According to r2SCAN with semicore states, an O atom (bonded to 1 In, 1 Ga and 2 Zn at 1.88 to 2.20 Å) in amorphous In-Ga-Zn-O (In:Ga:Zn = 2:1:3) (defect-free, quenched sample 4) (remark: such values missed their lab check; a learned potential made the glass) has a NQCC C_Q for ¹⁷O of -3.09 MHz.

According to r2SCAN on r2SCAN+rVV10 geometries, a surface Ge atom (bonded to 3 Ge, and to S of the adsorbate; 0.6 Å below the adsorbate-free surface's top heavy atom) beside intact adsorbed BuSH on bare (100)-oriented germanium surface with asymmetric dimers in a primitive (2×2) pattern (coverage 0.78 per nm²) has a ground-state Bader charge of Ge of 0.14 e and a Bader charge on core-ionised Ge, counting the hole's positive charge of -0.09 e.

At the LDA on rescaled PBEsol geometries level, the (11 $\bar{1}$ 1) face of Co (cobalt) (Fm$\bar{3}$m, no. 225) (unreconstructed, vicinal to (100)) (remark: not checked against measurements) shows a work function of 5.0 eV.

According to harmonic transition-state theory on rev-vdW-DF2, the reaction HCOOH* → COOH* + H* on Ir(111) precovered with 2.5 Me-amd per nm² (1.61 nm² cell, Me-amd: N,N'-dimethylacetamidinate) (remark: this method missed its lab check on clean surfaces' barriers; any barrier to entering the layer is left out) has a common logarithm of the reaction probability per surface collision from the gas phase at 300 °C, layer blocking not included of -2.2.

At the r2SCAN-D4//ωB97X-D3(BJ) level, the gas-phase dissociative electron attachment e⁻ + SbMe2(NHtBu) → SbMe2⁻ + NHtBu (remark: not checked against measurements) shows a thermodynamic threshold (T = 0 K) of 1.56 eV.

At the r2SCAN+rVV10//rev-vdW-DF2 level, atomic H adsorbed on Si-terminated CoSi2(111) precovered with 5.4 CH3 per nm² (1.12 nm² cell) (remark: the same calculation in rev-vdW-DF2 missed its lab check on clean surfaces; the surface itself rearranges) shows a formation energy referenced to gas-phase H$_2$ of -0.51 eV and a change in adsorption energy relative to the clean surface (positive = weaker binding) of -0.01 eV.

At the r2SCAN+rVV10 level, one Ni atom adsorbed on Si(111) with each topmost Si atom capped by a single F (remark: this method missed its lab check on metal adatoms; it lies within the top layers, so is no ordinary adatom; an idealized termination) shows a ΔE$_{ads}$ from the free atom (negative = exothermic) of -4.084 eV.

At the r2SCAN+rVV10 level, a bilayer of MoSiGeN4 (N-Ge-N-Mo-N-Si-N from the bottom) on MoSi2N4 with its upper layer shifted 1/6 of the cell's long diagonal from AbBcBbA AbBcBbA stacking (sites lettered from the bottom, anions in capitals, strained to a common lattice, AbBcBbA BcCaCcB is at 1/3) (remark: not checked against measurements) shows a relative energy with respect to AbBcBbA BcCaCcB stacking of 42.40 meV per unit cell, a vertical separation between the closest atomic planes of neighboring layers of 3.192 Å and an electrostatic potential of the top vacuum region relative to the bottom one of 595.6 mV.

At the r2SCAN with semicore states level, a Zn atom (bonded to 5 O at 1.99 to 2.47 Å) in amorphous Ga-Zn oxide (Ga:Zn = 1:1) (defect-free, quenched sample 7) (remark: such values missed their lab check; a learned potential made the glass) shows an electric quadrupole interaction constant C_Q(⁶⁷Zn) of -21.7 MHz.

At the PBEsol (partly with r2SCAN force constants) + T-matrix and Boltzmann transport level, Pt on Zn's site in wurtzite ZnO (P63mc) (charge -1, 1 unpaired electron, Pt relaxed off the site, no free-carrier scattering, averaged over directions) (remark: the same calculation in r2SCAN missed its lab check on dopants that give free carriers; the defect's scattering is probably a little low; leaves out scattering by the defect's spin or reorientation) shows a κ$_{ph}$ (T = 300 K, n$_{def}$ = 1 × 10¹⁷ cm⁻³) of 46.2 W/m-K, a lattice thermal conductivity κ$_L$ (300 K, 1e18 defects/cm³) of 44.9 W/m-K, a k$_L$ (300 K, defect conc. 1e19 cm⁻³) of 37.0 W/m-K, a phonon thermal conductivity at 300 K and a defect density of 1 × 10²⁰ cm⁻³ of 19.1 W/m-K and a lattice thermal conductivity at 300 K for a defect concentration of 1 × 10²¹ cm⁻³ of 5.91 W/m-K.

According to r2SCAN, Be on Si's site in 4H-SiC (P63mc) (4H polytype, charge 0, C1 symmetry, local vibrational mode: the 2nd highest of 2, mostly of atoms other than the defect's Be, in a phonon gap) (remark: its lab check passed, but had no case like this; the ground state's spin is unsure) has a ν$_{harm}$ of 644 cm-1.

According to PBEsol on HSE06 geometries, Au$_{Ga}$ in zincblende gallium phosphide (charge +1, spin 3/2, about Td symmetry, nucleus: P with 4 Ga at 2.36 to 2.37 Å, 5.95 Å from the atom with the most spin, mean of 12 alike) (remark: the ground state is unsure; a mean over unlike nuclei or directions; not a gapped ground state in this method) has a spin-up minus spin-down electron count in the atom's Voronoi cell of 0.039 electrons.

According to ωB97X-D3(BJ), the reactant complex of the gas-phase ligand exchange Ni(C2H5)Cl + Zn(C2H5)2 → Ni(C2H5)2 + Zn(C2H5)Cl (singlet) has a length of the Ni–Cl bond that is cleaved in the reaction of 2.13 Å, a MBO(Ni–Cl) for the bond broken during the reaction of 0.74, a length of the Zn–C bond that is cleaved in the reaction of 1.99 Å, a MBO(Zn–C) for the bond broken during the reaction of 0.90, a Ni–C distance (bond formed in the reaction) of 3.43 Å and a Mayer bond order of the Ni–C bond formed in the reaction of 0.00.

At the rev-vdW-DF2 level, Si-terminated IrSi(011) with N at the transition state for inward diffusion (axes b < a < c, the most weakly bound atom of an adsorbed layer of 5.1 N atoms/nm² (4 per cell), with the others left on the surface, between its most stable site on the surface and that up to 2.15 Å deep) (remark: the layer reconstructs the surface, and other reconstructions may be lower; a whole plane shifted sideways, so it may depend on the slab's size; the saddle leads to a state with another adatom moved) shows a largest shift in a host atom's position caused by all nitrogen atoms in the cell of 1.38 Å and a total strain energy of the substrate in the simulation cell, arising from all its N atoms of 5.40 eV.

According to r2SCAN, the 11 O atoms (those within 4 Å of the defect) at an O vacancy (charge 0; the missing O was bonded to 2 In and 1 Zn; nearest metals In at 1.5 Å, In at 1.9 Å, Zn at 2.1 Å, Zn at 3.6 Å and In at 3.6 Å) in a-In-Zn-O (cation ratio In:Zn = 2:1) (remark: not checked against measurements; a learned potential made the glass; includes a lasting rearrangement of the glass) has a mean initial-state O 1s core-level shift (CLS) in binding energy vs. the same atoms without the defect of -0.06 eV.

At the rev-vdW-DF2 level, the reaction CH3N(C)CH2C(CH3)O* + O* → CH3N(C)CH2C(CH2)O* + OH* on Ni(111) (remark: this method missed its lab check; the barrier may be too low, as DFT didn't follow the whole path) shows an energy barrier measured from the isolated adsorbed reactants of 0.68 eV.